{"formula": "barium lutetium fluoride BaLu2F8", "sg": "C2/m", "xc": "DFT (r2SCAN)", "electrons per atom (filled shells, F 2p)": 5.6, "band centre from the valence band top (filled shells, F 2p) [eV]": -2.10}
{"formula": "GdHoCu2O2S2", "sg": "P4mm", "xc": "DFT (r2SCAN)", "hole mass (in the ab plane) [m_e]": 0.89, "hole mass (along c) [m_e]": 3.8}
{"formula": "thallium chromium plutonium oxide Tl2CrPu3O12", "sg": "C2/m", "xc": "DFT (r2SCAN)", "energy above hull [meV/atom]": 188, "cohesive energy [eV/atom]": 5.07, "density [g/cm³]": 7.57, "formation energy with spin-orbit coupling [eV/atom]": -2.280}
{"formula": "AlNi7Sb2As2", "sg": "I4/mmm", "xc": "DFT (r2SCAN)", "electrons per atom (filled shells, Ni 3d)": 8.9, "band centre from the Fermi level (filled shells, Ni 3d) [eV]": -2.08, "electrons per atom (filled shells, Al 3p)": 2.5, "band centre from the Fermi level (filled shells, Al 3p) [eV]": -4.00, "electrons per atom (filled shells, Sb 5s)": 1.8, "band centre from the Fermi level (filled shells, Sb 5s) [eV]": -9.60}
{"formula": "Ti3GaC", "sg": "Cmcm", "xc": "DFT (r2SCAN)", "elastic constant (C44) [GPa]": 114, "elastic constant (C55) [GPa]": 122, "elastic constant (C66) [GPa]": 136}
{"formula": "Rb2NaMg2H7", "sg": "I4/mmm", "xc": "DFT (r2SCAN)", "hole mass (in the ab plane) [m_e]": 0.85}
{"formula": "titanium iridium zinc germanide TiIr4Zn2Ge", "sg": "P4/mmm", "xc": "DFT (r2SCAN)", "energy of formation [eV/atom]": -0.52}
{"formula": "Ca2LaAg2Al7", "sg": "R-3m", "xc": "DFT (r2SCAN)", "permittivity at 633 nm (ε1)": -3.9, "permittivity at 633 nm (ε2)": 22}